DFT-r2SCAN run on RuNiGeSi (001) surface (P21), 9.3 Å thick film finished: density of states N(E) averaged over approximately E_F ± 0.2 eV = 0.410 states/eV per atom